1. two-dimensional CuInP2S6 monolayer of the CuInP2S6 type, at +2% biaxial strain, uniform polarization reversal at fixed lattice, starting with the dipole pointing up, s is the path length over all atoms: r²SCAN+rVV10 (remark: not checked against measurements) V(top vacuum) − V(bottom vacuum) at s = 0.36 Å 0.44 V, V(top vacuum) − V(bottom vacuum) at s = 0.65 Å 0.36 V, V(top vacuum) − V(bottom vacuum) at s = 1.05 Å 0.22 V, V(top vacuum) − V(bottom vacuum) at s = 1.49 Å 0.09 V, V(top vacuum) − V(bottom vacuum) at s = 1.74 Å 0.03 V, V(top vacuum) − V(bottom vacuum) at s = 2.01 Å 0.00 V
2. amorphous In-Zn-O with In:Zn = 2:1, O atom (bonded to 4 In; 2.90 Å from the defect) at an O vacancy (charge 0; the missing O was bonded to 3 In; nearest metals In at 1.6 Å, In at 2.0 Å, In at 2.3 Å, In at 3.6 Å and In at 3.6 Å): LAK on r²SCAN geometries (remark: such values missed their lab check; a learned potential made the glass; it may ionize in a larger cell) NQCC C_Q for ¹⁷O 1.98 MHz
3. adsorbate-free W(110), N atom (bonded to 2 C and Hf) of intact adsorbed Hf(NMe2)4, coverage 0.88 per nm²: r²SCAN ΔSCF on r²SCAN+rVV10 geometries (remark: its lab check passed, but had no case like this; at best metastable, as a reacted form is lower; the hole is probably overscreened in this small cell; a charge-transfer final state, so the main line may lie higher) N 1s binding energy (referenced to the Fermi level, calibrated to one measured line) 398.22 eV
4. acetic acid adsorbed on α-cristobalite SiO2(101) with 2.4 OSiMe3 and 2.4 OH per nm², coverage 0.61 per nm², reacted: C3H7O2 (with CH3 from the surface, on Si): rev-vdW-DF2//r²SCAN+rVV10 (remark: not checked against measurements; one of several forms of this termination; other products may be lower) reactive chemisorption energy, gas-phase reference (negative = exothermic) -1.04 eV
5. the gas-phase reaction GaH2(nPr) → GaH + C3H8: CCSD(T)//PBE0-D3(BJ) (remark: not checked against measurements) enthalpy change of the reaction at 298 K 40.5 kJ/mol
6. CaAu4Cd2 (space group I4/mmm), r2SCAN structure: LAK areal ballistic conductance for transport normal to the (001) plane 0.445 ×10¹⁵ S/m², areal ballistic conductance for transport normal to the (100) plane 0.485 ×10¹⁵ S/m², areal ballistic conductance for transport normal to the (110) plane 0.473 ×10¹⁵ S/m², areal ballistic conductance for transport normal to the (101) plane 0.457 ×10¹⁵ S/m², areal ballistic conductance for transport normal to the (111) plane 0.464 ×10¹⁵ S/m²
7. clean copper (111) surface, reaction Ru(tmm)(CO)3 → Ru(tmm)(CO)2* + CO* (Ru(tmm)(CO)3 = tricarbonyl(trimethylenemethane)ruthenium) at a full inhibitor layer of butylphosphonic acid (bound by BuPO3H2 → PC4H10O3* + ½ H2; 5.4 per nm²), 1.48 nm² cell, gas at 10 Pa: transition-state theory on rev-vdW-DF2//r²SCAN+rVV10 (remark: not checked against measurements; a higher saddle may lie on the way; a surface atom is drawn up, over an unknown barrier; an unconfirmed saddle; the inhibitors move aside, over an unknown barrier; with estimated vibrations) log10 k_fwd (k_fwd in s⁻¹, adsorbed reactant) at 250 °C -16.5
8. Si(100)-(2×1), with one Cl on each dimer atom, etch step (*Si)2(*SiCl)SnCl + HCl(g) → (*Si)2SnCl2 + *SiHCl (HCl breaking the Sn-Si dimer bond; Sn in place of the reacting Si atom), 1.18 nm² cell: HSE06-D3(BJ)//r²SCAN+rVV10 (remark: r2SCAN+rVV10 missed its lab check on barriers) E_act (adsorbed reactants → TS) 1.77 eV, transition-state energy minus the sum of the isolated reactant energies 1.56 eV, reverse barrier 1.36 eV
9. clean silicon (001) surface with a 2×1 reconstruction, neutral Al atom on Si's site, 2.36 nm² cell: HSE06-D3(BJ)//r²SCAN+rVV10 (remark: r2SCAN+rVV10 missed its lab check; its electronic state is in doubt; may include the trapping of the dopant's carrier) segregation energy from the ninth to the top atomic layer, negative if favourable -1.46 eV, second-layer (first subsurface layer) segregation energy, referenced to the ninth layer, negative if favourable -0.89 eV, ΔE_seg (L9 → L3, trough site between dimer rows), <0 favourable -0.68 eV, segregation energy from layer 9 to layer 4 (between dimer rows), negative if favorable -0.49 eV, energy of the atom in the sixth layer relative to the ninth layer -0.22 eV
10. I adatom on Si-terminated PtSi(011) (b < a < c setting): detailed balance with unit sticking on rev-vdW-DF2 (remark: this method missed its lab check on binding energies) base-10 logarithm of the desorption rate constant in s⁻¹ at 200 °C -14.6, base-10 logarithm of the desorption rate constant in s⁻¹ at 300 °C -9.6, base-10 logarithm of the desorption rate constant in s⁻¹ at 400 °C -6.1
11. Co monomer on Mo(110) with a quarter of the first-layer atoms replaced by Sn: r²SCAN+rVV10 (remark: not checked against measurements; the added element's arrangement is assumed) minimum activation energy for surface diffusion by hopping 0.892 eV
12. monoclinic HfO2 of space group P21/c doped with Al (3.12% of cation sites) and Sc (3.12% of cation sites), compensated by vacancies on 1.56% of O sites, stress-free, one quasi-random Hf30AlScO63 cell: r²SCAN (remark: not checked against measurements) total energy difference with respect to the polar Pca2_1 polymorph -60.8 meV per formula unit
13. complex of added oxygen and a trivalent silicon center (back-bonded to three C) near the interface in SiO2-covered polar-face 4H-SiC, 0.8 Å into the 4H-SiC from interface 1, the Si face, (0001), of 4H-SiC against SiO2: HSE06 (remark: one site in one model; a metastable level; a lower structure may be missing; the passivant also bonds to other atoms; the defect moves or rebonds away from this site; this method missed its lab check) E(+1/0) − EV in terms of the 4H-SiC valence band edge 0.77 eV
14. gaseous Fe(acac)3, acac: acetylacetonato: ωB97M-V//PBE0-D3(BJ) (remark: a ground state's spin is unsure) ground-state multiplicity 6
15. wurtzite-structure GaN with 41.7% of its cation sites occupied by Sc, (0001) film at +2% biaxial strain, one quasi-random Ga28Sc20N48 cell: r²SCAN (remark: not checked against measurements) static k value perpendicular to the c-axis at fixed strain 11.42, ε∥(0) for E ∥ c at fixed strain 15.81
16. Rh(111) with an adatom, reaction RhCl2(CO)* + CO(g) → RhCl2(CO)2* at the added Rh atom (originally bonded to 3 Rh), 1.55 nm² cell: RPBE//r²SCAN+rVV10 (remark: not checked against measurements; a state may be metastable; its electronic state is in doubt; r2SCAN+rVV10's magnetism here may be an artefact) reaction energy of the ligand's uptake -1.69 eV
17. sublimation Al2(dmae)2(Me)4(s) → Al2(dmae)2(Me)4(g), molecular crystal, space group Pccn, 4 formula units per primitive cell, hypothetical packing copied from the In analogue: r²SCAN-D4//rev-vdW-DF2 (remark: the same calculation in rev-vdW-DF2 missed its lab check on differences between like compounds) static-lattice sublimation energy 112.0 kJ/mol, enthalpy change on sublimation at 298 K 107.2 kJ/mol, D4 dispersion correction to the static sublimation energy 68.9 kJ/mol
18. cubic RhAl (space group Pm-3m), Ru_Al: RPBE + defect scattering theory (remark: not checked against measurements; it's magnetic in only some functionals) dρ_0/dc (c → 0) 33.9 μΩ cm per at.%
19. bilayer of α-In2Se3-type Ga2S3 (fourfold side up) on α-In2Se3-type Ga2S3 (fourfold side down) sliding from AbBcA BcAaB to AbBcA CaBbC stacking, sites lettered from the bottom, anions in capitals: rev-vdW-DF2 (remark: not checked against measurements; sensitive to the choice of valence shells) interlayer binding energy (in AbBcA BcAaB stacking) 17.37 meV/Å², peak interlayer shear stress (out of AbBcA BcAaB stacking) 390 MPa
20. unpassivated CuO(111) surface, reaction Cu* + AlCl3(g) → [1 Al in Cu's place, with 1 Cl adsorbed]* + CuCl2(g) at a top Cu atom (originally bonded to 3 O), 1.39 nm² cell: RPBE//r²SCAN+rVV10 (remark: not checked against measurements; a lower magnetic state may exist; its electronic state is in doubt; r2SCAN+rVV10 distorts this crystal's cell) reaction energy of the conversion -0.29 eV
21. GaP, Cl_P, in its lowest form at each charge: DD-r²SCAN (remark: not checked against measurements) defect relaxation volume for q = 0 4.9 Å3, lower bound over defect orientations of the formation energy change per unit tensile biaxial strain in the (001) plane, defect charge 0 -107 meV/%, biaxial strain coefficient of the defect formation energy ((001) plane, tensile positive), highest value over all orientations, charge state 0 119 meV/%, strain derivative of the defect formation energy for uniaxial stress along [110] (tensile strain positive), charge state 0, minimum over defect orientations -53 meV/%, highest slope of formation energy vs. tensile strain among defect orientations, uniaxial stress along [110], charge 0 128 meV/%
22. β-Si3N4, Na_Si, charge -3, no free-carrier scattering, 1e20 defects/cm³: r²SCAN + T-matrix and Boltzmann transport (remark: this method missed its lab check on dopants that give free carriers; the defect's scattering is probably a little low; this method makes the pure crystal's conductivity far too high) mode-averaged phonon-defect scattering rate at 2 THz with only the interatomic force constants (IFCs) perturbed 4.4 ns⁻¹, mode-averaged phonon-defect scattering rate at 3 THz with only the interatomic force constants (IFCs) perturbed 82 ns⁻¹, mode-averaged phonon-defect scattering rate at 4 THz with only the interatomic force constants (IFCs) perturbed 240 ns⁻¹, mode-averaged phonon-defect scattering rate at 6 THz with only the interatomic force constants (IFCs) perturbed 290 ns⁻¹, mode-averaged phonon-defect scattering rate at 8 THz with only the interatomic force constants (IFCs) perturbed 220 ns⁻¹, mode-averaged phonon-defect scattering rate at 12 THz with only the interatomic force constants (IFCs) perturbed 180 ns⁻¹
23. hydroxyl-terminated α-Al2O3(0001) at a bridging OH coverage of 15.3 nm⁻², N atom (in C4H12NSi; bonded to 2 C and Si; accepting an H bond from O) of the adsorbed product of the step O-H* + SiMe2(NMe2)2 → O-SiMe2(NMe2)* + HNMe2, coverage 0.73 per nm²: HSE06 ΔSCF on r²SCAN+rVV10 geometries (remark: its lab check passed, but had no case like this; the product may have lower forms) N 1s binding energy (referenced to the vacuum level of the adsorbate-free surface, calibrated to one measured line) 402.97 eV
24. tetragonal Al3Ta (space group I4/mmm), C_i, D022 structure: r²SCAN relaxation volume in a 256-site supercell 8.8 Å3, shortest defect–Al distance 1.99 Å, net atomic charge of the C defect atom from Bader analysis -3.10 e